DFT results

ScIr2In (P4/mmm) was studied in PET-OMat-S (machine-learned potential), where its stiffness matrix element C44 equals 86.71 GPa, its ν (Hill average) equals 0.320, its v$_L$ (polycrystal) equals 4.478 km s⁻¹, its polycrystalline transverse sound velocity equals 2.304 km s⁻¹ and its elastic Debye temperature θ$_D$ equals 299.6 K.

LaO$_2$Sc (R-3m) was studied in PBEsol, where its stiffness matrix element C44 equals 42.94 GPa, its ν (Hill average) equals 0.319, its v$_L$ (polycrystal) equals 5.968 km s⁻¹, its polycrystalline transverse sound velocity equals 3.080 km s⁻¹ and its elastic Debye temperature θ$_D$ equals 382.6 K.

In3Ga2P4Sb (R3m) was studied in N12, where its stiffness matrix element C44 equals 25.86 GPa, its ν (Hill average) equals 0.284, its empirical Vickers hardness estimate equals 5.007 GPa, its v$_L$ (polycrystal) equals 4.720 km s⁻¹, its polycrystalline transverse sound velocity equals 2.592 km s⁻¹ and its elastic Debye temperature θ$_D$ equals 296.0 K.

Ti4PtAg (P4/mmm) was studied in MACE-MPA-0 (machine-learned potential), where its stiffness matrix element C44 equals 93.99 GPa, its ν (Hill average) equals 0.335, its v$_L$ (polycrystal) equals 5.040 km s⁻¹, its polycrystalline transverse sound velocity equals 2.513 km s⁻¹ and its elastic Debye temperature θ$_D$ equals 328.8 K.

InNbPt (F-43m) was studied in PBEsol, where its stiffness matrix element C44 equals 72.86 GPa, its ν (Hill average) equals 0.326, its v$_L$ (polycrystal) equals 4.757 km s⁻¹, its polycrystalline transverse sound velocity equals 2.418 km s⁻¹ and its elastic Debye temperature θ$_D$ equals 298.3 K.

Al$_3$B$_2$Ga$_2$P$_7$ (R3m) was studied in GFN1-xTB (tight binding), where its stiffness matrix element C44 equals 38.81 GPa, its ν (Hill average) equals 0.301, its empirical Vickers hardness estimate equals 6.047 GPa, its v$_L$ (polycrystal) equals 7.021 km s⁻¹, its polycrystalline transverse sound velocity equals 3.748 km s⁻¹ and its elastic Debye temperature θ$_D$ equals 466.4 K.

CaHf$_2$Pt$_2$ (I4/mmm) was studied in PET-OMat-S (machine-learned potential), where its stiffness matrix element C44 equals 30.18 GPa, its ν (Hill average) equals 0.353, its v$_L$ (polycrystal) equals 3.672 km s⁻¹, its polycrystalline transverse sound velocity equals 1.752 km s⁻¹ and its elastic Debye temperature θ$_D$ equals 206.5 K.

Within PET-OMat-S (machine-learned potential), NiRu$_5$ (P-6m2) is found to have a stiffness matrix element C44 of 126.0 GPa, a ν (Hill average) of 0.270, a v$_L$ (polycrystal) of 6.356 km s⁻¹, a polycrystalline transverse sound velocity of 3.567 km s⁻¹ and an elastic Debye temperature θ$_D$ of 497.9 K.

YZn2Al (R-3m) was studied in PET-MAD-S 1.6 (machine-learned potential), where its stiffness matrix element C44 equals 44.76 GPa, its ν (Hill average) equals 0.234, its v$_L$ (polycrystal) equals 5.164 km s⁻¹, its polycrystalline transverse sound velocity equals 3.044 km s⁻¹ and its elastic Debye temperature θ$_D$ equals 374.0 K.

Within MACE-MPA-0+D3(BJ) (machine-learned potential), Be$_3$O$_5$Zn$_2$ (R3m) is found to have a stiffness matrix element C44 of 31.94 GPa, a ν (Hill average) of 0.344, a v$_L$ (polycrystal) of 7.420 km s⁻¹, a polycrystalline transverse sound velocity of 3.620 km s⁻¹ and an elastic Debye temperature θ$_D$ of 585.7 K.

Within SevenNet-0 (machine-learned potential), LaMgSn (I4/mmm) is found to have a stiffness matrix element C44 of 13.16 GPa, a ν (Hill average) of 0.346, a v$_L$ (polycrystal) of 3.607 km s⁻¹, a polycrystalline transverse sound velocity of 1.751 km s⁻¹ and an elastic Debye temperature θ$_D$ of 190.5 K.

AlGa$_3$N$_2$P$_2$ (P3m1) was studied in PBEsol, where its stiffness matrix element C44 equals 46.17 GPa, its ν (Hill average) equals 0.285, its empirical Vickers hardness estimate equals 8.414 GPa, its v$_L$ (polycrystal) equals 6.529 km s⁻¹, its polycrystalline transverse sound velocity equals 3.578 km s⁻¹ and its elastic Debye temperature θ$_D$ equals 475.8 K.

Within PET-OMat-S+D3(BJ) (machine-learned potential), In3Ga2Al2Sb7 (R3m) is found to have a stiffness matrix element C44 of 18.54 GPa, a ν (Hill average) of 0.296, an empirical Vickers hardness estimate of 3.173 GPa, a v$_L$ (polycrystal) of 3.721 km s⁻¹, a polycrystalline transverse sound velocity of 2.004 km s⁻¹ and an elastic Debye temperature θ$_D$ of 210.9 K.

Within MACE-MPA-0 (machine-learned potential), CaGa$_2$Pd$_4$Y (P-6m2) is found to have a stiffness matrix element C44 of 32.13 GPa, a ν (Hill average) of 0.304, a v$_L$ (polycrystal) of 3.957 km s⁻¹, a polycrystalline transverse sound velocity of 2.100 km s⁻¹ and an elastic Debye temperature θ$_D$ of 259.2 K.

Within PET-OMat-S+D3(BJ) (machine-learned potential), Al6As5Sb (P3m1) is found to have a stiffness matrix element C44 of 32.42 GPa, a ν (Hill average) of 0.270, an empirical Vickers hardness estimate of 5.570 GPa, a v$_L$ (polycrystal) of 5.526 km s⁻¹, a polycrystalline transverse sound velocity of 3.102 km s⁻¹ and an elastic Debye temperature θ$_D$ of 357.5 K.

GaPW$_2$ (P4mm) was studied in PET-OMAD-S (machine-learned potential), where its stiffness matrix element C44 equals 168.0 GPa, its ν (Hill average) equals 0.246, its v$_L$ (polycrystal) equals 5.124 km s⁻¹, its polycrystalline transverse sound velocity equals 2.973 km s⁻¹ and its elastic Debye temperature θ$_D$ equals 404.2 K.

Within PBEsol, AlAs$_3$In$_5$Sb$_3$ (P3m1) is found to have a stiffness matrix element C44 of 21.08 GPa, a ν (Hill average) of 0.297, an empirical Vickers hardness estimate of 3.548 GPa, a v$_L$ (polycrystal) of 3.873 km s⁻¹, a polycrystalline transverse sound velocity of 2.083 km s⁻¹ and an elastic Debye temperature θ$_D$ of 221.7 K.

AlMo$_2$ (I4/mmm) was studied in EAM (force field) (remark: doubtful: it relaxed to a cell whose proportions differ from the given one's by over 8%), where its stiffness matrix element C44 equals 72.58 GPa, its ν (Hill average) equals 0.309, its v$_L$ (polycrystal) equals 5.707 km s⁻¹, its polycrystalline transverse sound velocity equals 3.000 km s⁻¹ and its elastic Debye temperature θ$_D$ equals 394.9 K.

CsRbCdZrO4 (I-4) was studied in MACE-MPA-0 (machine-learned potential), where its stiffness matrix element C44 equals 8.62 GPa, its highest phonon frequency at q = 0 for the cell used in the calculation equals 706.1 cm^-1, its ν (Hill average) equals 0.386, its v$_L$ (polycrystal) equals 3.106 km s⁻¹, its polycrystalline transverse sound velocity equals 1.337 km s⁻¹ and its elastic Debye temperature θ$_D$ equals 158.6 K.

RuSiY$_2$ (P4/mmm) was studied in MACE-MPA-0 (machine-learned potential), where its stiffness matrix element C44 equals 38.62 GPa, its ν (Hill average) equals 0.353, its v$_L$ (polycrystal) equals 4.600 km s⁻¹, its polycrystalline transverse sound velocity equals 2.194 km s⁻¹ and its elastic Debye temperature θ$_D$ equals 266.8 K.

Within PET-OMat-S (machine-learned potential), GaHfPdRu (I-4m2) is found to have a stiffness matrix element C44 of 78.61 GPa, a ν (Hill average) of 0.347, a v$_L$ (polycrystal) of 4.626 km s⁻¹, a polycrystalline transverse sound velocity of 2.241 km s⁻¹ and an elastic Debye temperature θ$_D$ of 298.3 K.

Within SevenNet-l3i5 (machine-learned potential), Cs2KOBr (P4/mmm) is found to have a stiffness matrix element C44 of 7.02 GPa, a ν (Hill average) of 0.302, a v$_L$ (polycrystal) of 2.690 km s⁻¹, a polycrystalline transverse sound velocity of 1.434 km s⁻¹ and an elastic Debye temperature θ$_D$ of 142.7 K.

Within PET-MAD-S 1.6 (machine-learned potential), BaMg6Al2 (P4/mmm) is found to have a stiffness matrix element C44 of 36.16 GPa, a ν (Hill average) of 0.252, a v$_L$ (polycrystal) of 5.168 km s⁻¹, a polycrystalline transverse sound velocity of 2.977 km s⁻¹ and an elastic Debye temperature θ$_D$ of 335.8 K.

Hf$_2$MoPd (Fm-3m) was studied in LDA, where its stiffness matrix element C44 equals 76.80 GPa, its ν (Hill average) equals 0.316, its v$_L$ (polycrystal) equals 4.657 km s⁻¹, its polycrystalline transverse sound velocity equals 2.418 km s⁻¹ and its elastic Debye temperature θ$_D$ equals 313.6 K.

LaIr3Cu2 (P6/mmm) was studied in MACE-MPA-0 (machine-learned potential), where its stiffness matrix element C44 equals 61.06 GPa, its ν (Hill average) equals 0.336, its v$_L$ (polycrystal) equals 4.335 km s⁻¹, its polycrystalline transverse sound velocity equals 2.153 km s⁻¹ and its elastic Debye temperature θ$_D$ equals 278.4 K.

AgCu$_2$Ta (P-6m2) was studied in PET-OMAD-S (machine-learned potential), where its stiffness matrix element C44 equals 41.37 GPa, its ν (Hill average) equals 0.405, its v$_L$ (polycrystal) equals 3.914 km s⁻¹, its polycrystalline transverse sound velocity equals 1.562 km s⁻¹ and its elastic Debye temperature θ$_D$ equals 215.5 K.

CuMgP (P4/nmm) was studied in LDA, where its stiffness matrix element C44 equals 60.72 GPa, its ν (Hill average) equals 0.304, its v$_L$ (polycrystal) equals 6.118 km s⁻¹, its polycrystalline transverse sound velocity equals 3.246 km s⁻¹ and its elastic Debye temperature θ$_D$ equals 444.1 K.

Within SevenNet-l3i5+D3(BJ) (machine-learned potential), MgZn2F6 (P-31m) is found to have a stiffness matrix element C44 of 52.63 GPa, a ν (Hill average) of 0.315, a v$_L$ (polycrystal) of 5.824 km s⁻¹, a polycrystalline transverse sound velocity of 3.028 km s⁻¹ and an elastic Debye temperature θ$_D$ of 447.7 K.

Within PET-OMAD-S+D3(BJ) (machine-learned potential), ZrSiC2 (P63mc) is found to have a stiffness matrix element C44 of 28.99 GPa, a ν (Hill average) of 0.351, a v$_L$ (polycrystal) of 7.252 km s⁻¹, a polycrystalline transverse sound velocity of 3.477 km s⁻¹ and an elastic Debye temperature θ$_D$ of 495.5 K.

ordered Mo$_{0.5}$W$_{1.5}$Ta (P-3m1) was studied in EAM (force field), where its stiffness matrix element C44 equals 109.2 GPa, its ν (Hill average) equals 0.303, its v$_L$ (polycrystal) equals 4.910 km s⁻¹, its polycrystalline transverse sound velocity equals 2.610 km s⁻¹ and its elastic Debye temperature θ$_D$ equals 341.4 K.

Within PBEsol, RbOsF6 (R-3m) is found to have a stiffness matrix element C44 of 4.53 GPa, a largest single-site spin moment (m$_{max}$) of 1.587 μB, a ν (Hill average) of 0.304, a v$_L$ (polycrystal) of 2.189 km s⁻¹, a polycrystalline transverse sound velocity of 1.163 km s⁻¹ and an elastic Debye temperature θ$_D$ of 150.7 K.

Within PET-MAD-S 1.6+D3(BJ) (machine-learned potential), Be$_3$CdS$_3$Se (R3m) is found to have a stiffness matrix element C44 of 33.23 GPa, a ν (Hill average) of 0.279, a v$_L$ (polycrystal) of 5.900 km s⁻¹, a polycrystalline transverse sound velocity of 3.267 km s⁻¹ and an elastic Debye temperature θ$_D$ of 420.7 K.